Computed values

According to PBEsol, YSc2Ga2N5 (No. 139) (remark: without LO-TO splitting) has a maximum zone-center phonon frequency (no LO-TO splitting) of 687 cm-1. According to PET-MAD-S 1.6 (machine-learned potential), Pb2SeTe (No. 31) (remark: doubtful: it includes the strain energy of another functional's geometry) has an E_f of -0.58 eV/atom.